{"formula": "monoclinic Hf3S3Se2Te", "sg": "Cm", "xc": "r2SCAN+D3(BJ)", "mean bond length at the Hf site for 6-fold coordination [angstrom]": 2.640}
{"formula": "monoclinic strontium hafnium oxide Sr2Hf3O8", "sg": "C2/m", "xc": "HSE06", "mean bond length at the Hf site for 6-fold coordination [angstrom]": 2.101}
{"formula": "monoclinic ordered SrHf0.5Zr0.5O3", "sg": "Cm", "xc": "r²SCAN", "mean bond length at the Hf site for 6-fold coordination [angstrom]": 2.112}
{"formula": "monoclinic ordered Hf0.25Zr0.75S2", "sg": "Pm", "xc": "r2SCAN+D3(BJ)", "mean bond length at the Hf site for 6-fold coordination [angstrom]": 2.544, "mean bond length at the Zr site for 6-fold coordination [angstrom]": 2.562}